| formula | space group | system | method | remark | result |
|---|---|---|---|---|---|
| adsorbate-free Ru(0001) | - | band of the bend of CH bonded to two C and Ru (mixed with the C-C stretch of CH bonded to two C and Ru; the 3rd highest in wavenumber of 7 such; one mode per cell) at the reacting site after the step C5H5* → C5H4* + H* (earlier: Cp is adsorbed alone), 1.0 nm² supercell | rev-vdW-DF2 | such values missed their lab check in r2SCAN+rVV10; the product may have lower forms | harmonic vibrational frequency 1030 1/cm |
| α-cristobalite SiO2(101) with 4.9 single silanols per nm² | - | band of the bend of CH bonded to two C and Hf (mixed with the C-C stretch of CH bonded to two C and Hf; the 2nd highest in wavenumber of 5 such; 2 modes per cell) at the reacting site before the step O-Hf(C5H5)(OH)2* + H2O → O-Hf(OH)3* + CpH (earlier: HfCp(NMe2)3 binds at O-H and loses NMe2 as HNMe2, then H2O replaces the grafted group's NMe2 with OH, releasing HNMe2 (twice)), 1.6 nm² cell | DFT-PBEsol | such values missed their lab check in r2SCAN+rVV10 | intensity-weighted mean harmonic frequency 1047 1/cm |
| polar orthorhombic HfO₂ | Pca2₁ | complex of a carbon substitutional on oxygen and a carbon substitutional on oxygen (C_O–C_O), charge 0, at a 4-fold site of O, C1 symmetry, local vibrational mode: the 2nd highest of 2, mainly a stretch of Hf-C | DFT (r2SCAN) | its lab check passed, but had no case like this; may lie within the host's longitudinal optical band | harmonic frequency 796 1/cm |
| adsorbate-free Mo(110) | - | band of the symmetric C-H stretch of CH2 bonded to C and three Mo (one mode per cell) at the reacting site after the step ZnEt2 → ZnEt* + Et*, 1.1 nm² supercell | r²SCAN+rVV10 | such values missed their lab check in r2SCAN+rVV10; the product may have lower forms | harmonic vibrational frequency 2656 1/cm; ν̃_harm with H replaced by ²H 1932 1/cm |